Simulation summary

zinc-blende InP, phosphorus interstitial, total magnetic moment 1 μB for q = 0 and 0 μB for q = -1 by DD-r²SCAN (remark: such values missed their lab check) → E_opt (vertical), electron photoionization to the conduction band from charge -1 0.47 eV, photon energy of vertical emission on hole capture at charge -1, if radiative 1.01 eV
tetragonal SrTiO3 [I4/mcm], tungsten atom occupying a titanium lattice site, total magnetic moment 0 μB for q = +2 and 1 μB for q = +1 by HISS (remark: depends on the cell's size; may include a distortion of the host itself; such values missed their lab check) → E_opt (vertical), electron photoionization to the conduction band from charge +1 1.44 eV, photon energy of vertical emission on hole capture at charge +1, if radiative 2.62 eV
cubic Sc2O3, oxygen vacancy, total magnetic moment 0 μB for q = 0 and 1 μB for q = -1 by DD-r²SCAN (remark: such values missed their lab check) → E_opt (vertical), electron photoionization to the conduction band from charge -1 1.54 eV, photon energy of vertical emission on hole capture at charge -1, if radiative 5.17 eV
β-Ga2O3 [C2/m], Ca on Ga's site, on the Ga site with 6 O neighbours at a mean 2.00 Å, net spin 1 μB at charge 0 and 0 μB at charge -1 by HSE06 hybrid DFT (remark: the host also self-traps holes; such energies were too low in their lab check) → optical ionization energy (vertical) for hole detrapping from charge 0 2.08 eV
alpha-quartz SiO2, pair made of a carbon atom occupying an oxygen lattice site and the lithium interstitial, N↑ − N↓ equivalent to 1 μB at q = +2 and 2 μB at q = +1, higher-lying local minimum at q = +1 by HSE06 hybrid DFT (remark: one charge is never the lowest (negative U); the pair isn't bound at some charges; such energies were too low in their lab check) → E_opt (vertical), electron photoionization to the conduction band from charge +1 6.01 eV, photon energy of vertical emission on hole capture at charge +1, if radiative 1.81 eV
4H-SiC, pair made of a boron atom occupying a carbon lattice site and the silicon vacancy, on a hexagonal C lattice site and a quasi-cubic Si lattice site, total spin moment 1 μB in the -2 charge state and 0 μB in the -3 charge state by r2SCAN meta-GGA (remark: the same atoms are lower as another defect; such energies were too low in their lab check) → E_opt (vertical), electron photoionization to the conduction band from charge -3 0.58 eV, photon energy of vertical emission on hole capture at charge -3, if radiative 2.03 eV, optical ionization energy (vertical) for hole detrapping from charge -2 2.59 eV
θ-Al2O3 [C2/m], silicon atom occupying an aluminum lattice site, Al site with 4 O ligands, mean bond length 1.77 Å, net spin moment 0 μB when the charge is +1 and 1 μB when it is 0 by DD-r²SCAN (remark: one charge is never the lowest (negative U); such values missed their lab check) → E_opt (vertical), electron photoionization to the conduction band from charge 0 3.99 eV, photon energy of vertical emission on hole capture at charge 0, if radiative 4.66 eV
monoclinic HfO2, pair made of the oxygen vacancy and the oxygen vacancy, O sites with 4 Hf ligands, mean bond length 2.20 Å, and 4 Hf ligands, mean bond length 2.20 Å, net spin moment 0 μB when the charge is 0 and 1 μB when it is -1, metastable geometry at charge 0 by r2SCAN meta-GGA (remark: such energies were too low in their lab check) → E_opt (vertical), electron photoionization to the conduction band from charge -1 1.24 eV
bixbyite In2O3 [Ia-3], rhodium atom occupying an indium lattice site, In site with 6 O ligands, mean bond length 2.18 Å, net spin moment 2 μB when the charge is +2 and 1 μB when it is +1 by r2SCAN meta-GGA (remark: the host also self-traps holes; such energies were too low in their lab check) → optical ionization energy (vertical) for hole detrapping from charge +2 0.71 eV
zinc-blende GaAs [F-43m], interstitial Rh, net spin 1 μB at charge 0 and 0 μB at charge -1 by HSE06 hybrid DFT (remark: such energies were too low in their lab check) → E_opt (vertical), electron photoionization to the conduction band from charge -1 0.70 eV, photon energy of vertical emission on hole capture at charge -1, if radiative 0.65 eV
Si-I, pair made of substitutional carbon and substitutional antimony, total magnetic moment 1 μB for q = 0 and 0 μB for q = -1 by HSE06 hybrid DFT (remark: such energies were too low in their lab check) → E_opt (vertical), electron photoionization to the conduction band from charge -1 0.23 eV, photon energy of vertical emission on hole capture at charge -1, if radiative 0.91 eV
α-GaN, pair made of a fluorine atom occupying a nitrogen lattice site and a germanium atom occupying a gallium lattice site, total magnetic moment 0 μB for q = +3 and 1 μB for q = +2 by HSE06 hybrid DFT (remark: one charge is never the lowest (negative U); the pair isn't bound at some charges; such energies were too low in their lab check) → E_opt (vertical), electron photoionization to the conduction band from charge +2 3.12 eV, photon energy of vertical emission on hole capture at charge +2, if radiative 0.10 eV
HfZrO4 [Pc], pair made of a tantalum atom occupying a hafnium lattice site and the hydrogen interstitial, total magnetic moment 0 μB for q = -2 and 1 μB for q = -3 by HISS (remark: such values missed their lab check) → E_opt (vertical), electron photoionization to the conduction band from charge -3 1.54 eV
beta-Si3N4, pair made of a carbon atom occupying a nitrogen lattice site and the hydrogen interstitial, on N bonded to 3 Si at 1.74 Å on average, magnetization 1 μB per cell at charge -1 and 0 μB per cell at charge -2, not the lowest-energy form at charge -2 by DD-r²SCAN (remark: one charge is never the lowest (negative U); the pair isn't bound at some charges; such values missed their lab check) → E_opt (vertical), electron photoionization to the conduction band from charge -2 2.89 eV, photon energy of vertical emission on hole capture at charge -2, if radiative 4.06 eV
c-BN, silicon atom occupying a boron lattice site, total magnetic moment 0 μB for q = +1 and 1 μB for q = 0 by HSE06 hybrid DFT (remark: one charge is never the lowest (negative U); depends on the cell's size; such energies were too low in their lab check) → E_opt (vertical), electron photoionization to the conduction band from charge 0 0.29 eV, photon energy of vertical emission on hole capture at charge 0, if radiative 5.50 eV
anatase TiO2 [I41/amd], Bi on Ti's site, net spin 0 μB at charge +1 and 1 μB at charge 0 by HSE06 hybrid DFT (remark: one charge is never the lowest (negative U); such energies were too low in their lab check) → E_opt (vertical), electron photoionization to the conduction band from charge 0 1.79 eV
rutile GeO2 [P4_2/mnm], osmium atom occupying a germanium lattice site, total magnetic moment 2 μB for q = 0 and 1 μB for q = -1 by HSE06 hybrid DFT (remark: such energies were too low in their lab check) → E_opt (vertical), electron photoionization to the conduction band from charge -1 0.78 eV, photon energy of vertical emission on hole capture at charge -1, if radiative 3.00 eV
cubic CdTe, fluorine atom occupying a tellurium lattice site, total magnetic moment 1 μB for q = 0 and 0 μB for q = -1 by r2SCAN meta-GGA (remark: one charge is never the lowest (negative U); it has rearranged away from the named sites; such energies were too low in their lab check) → E_opt (vertical), electron photoionization to the conduction band from charge -1 0.94 eV, photon energy of vertical emission on hole capture at charge -1, if radiative 0.24 eV
cubic CeO2, oxygen vacancy, total magnetic moment 0 μB for q = +2 and 1 μB for q = +1 by HSE06 hybrid DFT (remark: such energies were too low in their lab check) → E_opt (vertical), electron photoionization to the conduction band from charge +1 1.54 eV, photon energy of vertical emission on hole capture at charge +1, if radiative 2.09 eV, optical ionization energy (vertical) for hole detrapping from charge +2 3.60 eV
2H-MoS2, chlorine atom occupying a sulfur lattice site, total magnetic moment 0 μB for q = +1 and 1 μB for q = 0 by r2SCAN meta-GGA (remark: such energies were too low in their lab check) → E_opt (vertical), electron photoionization to the conduction band from charge 0 0.52 eV, photon energy of vertical emission on hole capture at charge 0, if radiative 0.47 eV
diamond-cubic Ge [Fd-3m], pair made of substitutional arsenic and substitutional bismuth, total magnetic moment 0 μB for q = +2 and 1 μB for q = +1 by HSE06 hybrid DFT (remark: one charge is never the lowest (negative U); the pair isn't bound at some charges; such energies were too low in their lab check) → E_opt (vertical), electron photoionization to the conduction band from charge +1 0.50 eV, photon energy of vertical emission on hole capture at charge +1, if radiative 0.30 eV
wurtzite AlN [P6_3mc], phosphorus atom occupying an aluminum lattice site, total magnetic moment 0 μB for q = +2 and 1 μB for q = +1 by HSE06 hybrid DFT (remark: one charge is never the lowest (negative U); such energies were too low in their lab check) → E_opt (vertical), electron photoionization to the conduction band from charge +1 2.78 eV, photon energy of vertical emission on hole capture at charge +1, if radiative 2.81 eV
monoclinic ZrO2, nickel atom occupying a zirconium lattice site, total magnetic moment 2 μB for q = -2 and 1 μB for q = -3 by HSE06 hybrid DFT (remark: such energies were too low in their lab check) → E_opt (vertical), electron photoionization to the conduction band from charge -3 1.67 eV
zinc-blende SiGe, pair made of a phosphorus atom occupying a silicon lattice site and the germanium vacancy, ordered alloy, total magnetic moment 0 μB for q = -1 and 1 μB for q = -2 by DD-r²SCAN (remark: the same atoms are lower as another defect; such values missed their lab check) → E_opt (vertical), electron photoionization to the conduction band from charge -2 0.26 eV, photon energy of vertical emission on hole capture at charge -2, if radiative 0.84 eV